{"formula": "L21 Pd₂TiAl", "xc": "DFT (r2SCAN)", "CIE L*": 74, "colour parameter a*": -7, "b* (CIELAB color)": 5, "C*": 9}